Computed values

Calculations on 1L-SnTe in the SnS-type phase (polar mode amplitude set to zero at the polar-phase cell parameters, biaxial strain -4%) with DFT-r2SCAN (remark: not checked against measurements) yield a total energy with respect to the polar structure of 0.33 meV per 4-atom cell.
Calculations on breakdown of Co(CO)(NO) already adsorbed on Co/Si-terminated CoSi₂(110) into Co(CO)* and NO* with optB88-vdW//rev-vdW-DF2 (remark: the same calculation in rev-vdW-DF2 missed its lab check) yield a reaction barrier measured from the adsorbed reactant of 0.12 eV.
Calculations on an O atom (bonded to 1 In and 3 Zn; 2.52 Å from the defect) at an O vacancy (charge 0; the missing O was bonded to 1 In and 3 Zn; nearest metals Zn at 1.7 Å, Zn at 1.8 Å, Zn at 2.1 Å, In at 2.2 Å and Zn at 2.9 Å) in amorphous In-Zn oxide (In:Zn = 1:5) with DFT-r2SCAN (remark: such values missed their lab check; a learned potential made the glass; it may ionize in a larger cell) yield a ¹⁷O quadrupole coupling C_Q (eQV_zz/h) of 2.54 MHz and an EFG tensor asymmetry of 0.71.
Calculations on F on O's site in amorphous In-Ga-Zn oxide (In:Ga:Zn = 2:3:1) (charge -1, as a fluoride ion, with two electrons trapped near it, with F bonded to Ga at 2.05 Å, In at 2.19 Å) with DFT-r2SCAN (remark: a learned potential made the glass; in a larger cell the conduction band may take its electrons) yield a highest harmonic vibrational frequency of the defect atoms (host fixed) of 376 cm^-1 and a net charge on that F (Bader partitioning) of -0.82 e.
With r²SCAN+rVV10, we obtain for the reaction BH2* → BH* + H* (decomposition of an adsorbed fragment; the group's H moves to a surface Si atom that is three or more bonds from its site, and its B atom bonds to a surface Si atom that is two bonds from its site) at the two atoms of one dimer (Si-BH2 and Si-H) on otherwise clean (2×1)-Si(001) with a lone Ge atom right below the active site (A = 2.36 nm² per surface cell) (remark: a structure isn't fully relaxed; the surface rearranged as it relaxed) a TS distance between the H and Si atoms that become bonded of 1.68 Å, a TS distance between the B and Si atoms that become bonded of 3.62 Å, a d(B–H) at the TS (bond cleaved) of 1.90 Å and a lower bound on the magnitude of the imaginary frequency at the transition state of 790 cm^-1.
Calculations on an O atom (bonded to 3 In and 1 Ga; 3.26 Å from the defect) at interstitial H (charge -1; as a hydroxyl; nearest metals Zn at 2.3 Å, In at 2.6 Å, Ga at 2.7 Å, In at 2.8 Å and Ga at 2.8 Å) in amorphous mixed oxide of indium, gallium and zinc in the atomic proportions 1:1:4 with DFT-r2SCAN (remark: such values missed their lab check; a learned potential made the glass; it may ionize in a larger cell; metals trap two of the electrons, and in HSE06 such forms are almost never as stable as charge +1) yield a ¹⁷O quadrupole coupling C_Q (eQV_zz/h) of -1.91 MHz and an EFG tensor asymmetry of 0.62.
Calculations on H2 adsorbed on a full inhibitor layer of methanesulfonic acid (bound by MeSO3H + OH* → CH3SO3* + H2O; 0.7 per nm²) on methylated amorphous SiO₂ with 2.8 × 10¹⁴ Si-CH₃/cm² and 1.4 × 10¹⁴ OH/cm² (SiOCH model) (A = 1.45 nm² per cell) with transition-state theory on HSE06-D3(BJ)//r²SCAN+rVV10 (remark: r2SCAN+rVV10 missed its lab check on layers' densities and losses; one patch of a glass that a learned potential made; the slab may have a lower form) yield an Arrhenius desorption activation energy of the intact molecule at 250 °C of 0.02 eV, a log10 k_des (k_des in s⁻¹) for desorption of the intact molecule at 150 °C of 11.7, a log10 k_des (k_des in s⁻¹) for desorption of the intact molecule at 250 °C of 11.8, a log10 k_des (k_des in s⁻¹) for desorption of the intact molecule at 350 °C of 11.8 and a log10 k_des (k_des in s⁻¹) for desorption of the intact molecule at 450 °C of 11.8.
Calculations on wurtzite GaN doped with 16.7% B on the cation sites (zero stress, single Ga₄₀B₈N₄₈ SQS, monodomain state) with DFT (LDA) (remark: not checked against measurements) yield a piezoelectric coefficient e31 of -0.28 C/m², a piezoelectric coefficient e15 of -0.26 C/m² and an effective e31 of a clamped film of 0.16 C/m².
Calculations on one Ne atom on free-standing graphene with a divacancy with rev-vdW-DF2 on r²SCAN+rVV10 geometries (remark: r2SCAN+rVV10 missed its lab check on the few such cases measured; partly strain, at r2SCAN+rVV10's lattice constant) yield a permeation transition-state energy relative to the gas phase of 5.84 eV and an energy difference between the permeation transition state and the physisorbed state of 5.88 eV.
Calculations on hcp Ru(0001) capped with a thin melt-quenched RuO₂ layer (41 atoms/nm² layer, averaged over 2 samples, 101 Å² surface cell) with PBEsol + Boltzmann transport (remark: the same calculation in r2SCAN missed its lab check; a learned potential made the layer) yield a complement of the specularity parameter, 1 - p (0 for specular scattering) of 0.711 and a one surface's contribution to (ρ − ρ0)d in a thick film of 5.11 μΩ cm nm.
Calculations on gaseous Mo(NtBu)Me (name: (tert-butylimido)(methyl)molybdenum) with binary-encounter-Bethe (BEB) theory on Hartree-Fock orbitals with an ωB97M-V threshold (remark: not checked against measurements; Hartree-Fock's electronic state may differ from DFT's) yield a k_ion (Maxwellian electrons, kBT = 2 eV) of 8.2e-16 m³/s, a k_ion (Maxwellian electrons, kBT = 3 eV) of 5.2e-15 m³/s, a k_ion (Maxwellian electrons, kBT = 5 eV) of 3e-14 m³/s and a k_ion (Maxwellian electrons, kBT = 10 eV) of 1.5e-13 m³/s.
Calculations on the gas-phase reaction Pd(acac)2 → Pd(acac) + acac (acac: acetylacetonato) with PBE0-D3(BJ) yield a d(Pd-O) to the leaving ligand in the reactant of 1.977 Å, a Wiberg-Mayer bond order to the leaving group (total) of 0.80, a net charge on the dissociating ligand in the undissociated reactant from Bader analysis of -0.50 e and an unrelaxed electronic dissociation energy of 419 kJ mol⁻¹.
With DFT (LDA), we obtain for wurtzite AlN co-doped with Zn (12.5% of cation sites) and Hf (12.5% of cation sites) (fully relaxed Al₃₆Zn₆Hf₆N₄₈ supercell, one special quasi-random structure) a clamped static relative permittivity perpendicular to the c axis of 9.39 and a static k value along c at fixed strain of 13.71.
With DFT-PBEsol, we obtain for the loosely packed step along the [112̄] direction on the (111) facet of NiSi₂ (fluorite structure, unreconstructed, terrace ending in a whole Si-Ni-Si layer, one layer high, from the vicinal (021) surface with terraces 3.8 Å wide, second lowest-energy edge termination in PBEsol at midway chemical potentials, whose least coordinated atom is Ni with 4 neighbours, with 1 fewer Si atom per period than the crystal and its terraces would have, for the Ni atom with 6 neighbours within 2.80 Å) an outward displacement from the bulk position normal to the vicinal surface of -0.10 Å, a mean bond-length relaxation (d − d_bulk)/d_bulk of -1.1 % and an occupied d-band center relative to the Fermi level of -2.85 eV.
With RPBE on rescaled r²SCAN geometries, we obtain for a freestanding 1.36-nm-thick (110)-oriented thin film of MoSi₂ (space group I4/mmm, #139) (6 monolayers) (remark: this method missed its lab check on elements' work functions) a work function Φ of 4.02 eV.
With harmonic transition-state theory on r²SCAN+rVV10//rev-vdW-DF2, we obtain for the reaction cyclo[C(C)CCHCHCH]* → CHCHCHC(C)C* on Ni/Si-terminated NiSi(111) (remark: the same calculation in rev-vdW-DF2 missed its lab check on barriers) a log10 kr (s⁻¹) for the reverse reaction at 300 °C of 6.4.
Calculations on AlH₃ on Al/Ni-terminated NiAl(110) with rev-vdW-DF2 (remark: this method missed its lab check) yield a binding energy to the surface (negative if bound) of -2.12 eV and a formation energy from bulk Al and gaseous H₂ of -0.74 eV.
Calculations on Ca-site Ru in fluorite CaF₂ with DFT-HSE06 (remark: this charge state isn't settled) yield a shortest Ru–F separation, defect charge +1 of 2.05 Å, an off-center displacement of Ru (charge state +1) of 0.00 Å, a shortest Ru–F separation, defect charge 0 of 2.36 Å, an off-center displacement of Ru (charge state 0) of 0.00 Å, a shortest Ru–F separation, defect charge -1 of 2.09 Å and an off-center displacement of Ru (charge state -1) of 1.33 Å.
With r²SCAN+rVV10, we obtain for ZrCl₄ on Ge(100)(2×1) with a single OH and a single H on each dimer, the OH groups aligned on one side of the row (undissociated, 0.78 molecules/nm²) (remark: at best metastable, as a reacted form is lower in r2SCAN+rVV10) a shortest bond from adsorbate Zr to surface O of 2.31 Å and a largest change in Zr-Cl bond length on adsorption of 0.121 Å.
Calculations on the reaction MoCl5 → MoCl4* + Cl* on clean (111) facet of Pt (A = 1.07 nm² per cell) with optB88-vdW//r²SCAN+rVV10 (remark: r2SCAN+rVV10 missed its lab check on barriers; its electronic state is in doubt) yield a ΔE‡ relative to the separated reactants of -2.35 eV.
With ωB97M-V/C-PCM//B3LYP-D4, we obtain for oxidative attack by aqueous H₂O₂ on the Ge–H bond of the Ge model cluster Ge(GeH₃)F₂-H (3 additional explicit water molecules, 1 M etchant, stepwise oxidation) (remark: this method missed its lab check; probably too high, as this functional overestimates saddles with a long O-O bond) a Gibbs free energy of TS2 (H–O bond formation, Ge–H and O–O bond cleavage) relative to the separated reactants at 25 °C of 135.8 kJ mol⁻¹.
With ωB97M-V//ωB97X-D3(BJ), we obtain for the gas-phase dissociation HfCl(NMe2)3⁻ → Hf(NMe2)3⁻ + Cl (remark: not checked against measurements; the ion is at best metastable; a dipole-bound anion wouldn't show in this basis) a ΔE_diss(0 K) of 5.19 eV.
With LDA on r²SCAN geometries, we obtain for the single-layer Shockley stacking fault, (4,2) in Zhdanov's notation, in the (0001) plane of SiC (space group P6₃mc, #186) (n-type 6H, Zhdanov symbol counted toward the Si-face, n = 2×10²⁰ cm⁻³ free carriers) (remark: not checked against measurements) a planar fault energy of -8.9 mJ/m².
Calculations on breakdown of BH₂OH already adsorbed on ruthenium (0001) into BH₂* and OH* with harmonic transition-state theory on rev-vdW-DF2 (remark: this method missed its lab check on barriers) yield a lg(k_fwd/s⁻¹) at 200 °C of -0.9, a lg(k_fwd/s⁻¹) at 300 °C of 1.6, a lg(k_fwd/s⁻¹) at 400 °C of 3.3, a log10 of the reverse rate coefficient in s⁻¹ per surface site at 300 °C, for unit coverages of the reacting species of 7.4 and a log₁₀ of the surface reaction probability per collision from the gas phase at 300 °C of 0.0.
Calculations on the anatase polymorph of TiO₂ with 1 Be and 1 W incorporated substitutionally at Ti sites for every 8 formula units (stress-free P1 cell, most stable atomic arrangement found, axes from the ideal anatase lattice (a ≤ b), evaluated for a single domain at 0 K with strain clamped) with r²SCAN+rVV10 with PBEsol's Born charges and ε∞ (remark: this method missed its lab check; the cell is polar, so this may be a frozen ferroelectric's response) yield a dielectric constant along a between fields of ±1 MV/cm of 43.5, a P_ind at 1 MV/cm along the less polarizable of +a and −a of 3.75 μC cm⁻², a capacitive energy density at an a-axis electric field of 1 MV/cm with the stiffer polarity of 1.87 J/cm³, a change in a-axis polarization from 0 to 1 MV/cm for the field polarity with the larger response of 3.78 μC cm⁻² and a stored energy density at 1 MV/cm along a (softer field polarity) of 1.88 J/cm³.
Calculations on a free-standing (112) film of 8 cation layers cut from tetragonal (P42/nmc) HfO2 (indexed on a 3.6 × 3.6 × 5.2 Å cell, with 1 HF taken up on each face per 36 Å² cell) with one-shot HSE06 on r²SCAN+rVV10 orbitals and geometries (remark: this method missed its lab check; it may have no barrier to the lower form; sensitive to the arrangement of H; only metastable; the k-mesh can miss a band edge) yield an ionization energy (IE) from the bulk VBM to the mean vacuum level of the two faces of 9.45 eV.
Calculations on the gas-phase dissociative electron attachment e⁻ + W(OMe)4 → W(OMe)3 + OCH3⁻ with r²SCAN-D4//ωB97X-D3(BJ) (remark: not checked against measurements) yield a thermodynamic threshold (T = 0 K) of 2.75 eV.
Calculations on the scission by HF(aq) with HCl(aq) of the Si–N bond in the Si(NH₂)₂(OH)-NHSiH₃ cluster model of SiN_x (associative mechanism, 3 additional explicit waters, preformed etchant complex at 1 mol/L) with ωB97M-V/C-PCM//B3LYP-D4 (remark: this method missed its lab check; the change with temperature is unreliable; probably overstates the barrier, as another protonated group would leave first; ωB97M-V's Si-N barriers are far below those from measured etch rates) yield a decadic logarithm of the Eyring–Polanyi rate per bond in s⁻¹ at 80 °C with the pre-formed etchant complex at 1 mol dm⁻³ of 6.2.
Calculations on Al incorporated on an interfacial Sc lattice site in a commensurate Al₃Sc(111)/Ti(0001) heterostructure (1 antisite/0.87 nm², supercell matching 1:4 surface cells, rotation θ = 0°, ε(Ti) = -1.6%, -1.6%) with DFT-PBEsol (remark: the same calculation in r2SCAN missed its lab check; an idealized interface, with no sites tried inside the Ti; the conductor would break within itself first) yield a Rice–Wang ΔW_sep per antisite atom (Al₃Sc fracture surface, < 0 embrittling) of 0.61 eV.
With RPBE-D3//r²SCAN+rVV10, we obtain for atomic H adsorbed on bare zinc-blende ZnS(110) (coverage of 0.82 × 10¹⁴ cm⁻²) (remark: the same calculation in r2SCAN+rVV10 missed its lab check; a bond of the surface opens) a ΔE_ads (negative means binding) of -0.80 eV and an adsorption energy referenced to half a gas-phase H₂ molecule of 1.49 eV.
Calculations on oxygen interstitial (O_i) in amorphous In-Zn oxide with In:Zn = 1:3 (Fermi level at the conduction band edge, relative to ½O₂) with HSE06 (relaxed in HSE06) (remark: a learned potential made the glass; not checked against measurements, and a related check on crystals missed) yield a formation energy standard deviation among defect sites, charge 0 of 0.13 eV, a formation energy standard deviation among defect sites, charge -1 of 0.25 eV and a formation energy standard deviation among defect sites, charge -2 of 0.26 eV.
Calculations on the decomposition of chemisorbed or physisorbed CH₃CH to surface-bound CH₂CH and H on Al/Ir-terminated IrAl(110) with harmonic transition-state theory on r²SCAN+rVV10//rev-vdW-DF2 (remark: the same calculation in rev-vdW-DF2 missed its lab check on barriers) yield a lg(k_fwd/s⁻¹) at 200 °C of 9.0, a lg(k_fwd/s⁻¹) at 300 °C of 9.7, a lg(k_fwd/s⁻¹) at 400 °C of 10.1 and a log10 of the reverse rate coefficient in s⁻¹ per surface site at 300 °C, for unit coverages of the reacting species of 3.4.